At the HSE06 level and multiphonon plus radiative capture, with detailed balance level, Ga30In6N36:Sr shows a DLTS peak position of 416 K.